Computed values

reaction Ru(dmbd)(CO)2* → Ru(CO)2* + dmbd* on Ru(10-15), dmbd: 2,3-dimethylbutadiene by RPBE//rev-vdW-DF2 (remark: a bond is so stretched that an adsorbate may be little more than its pieces) => reaction barrier measured from the adsorbed reactant 0.39 eV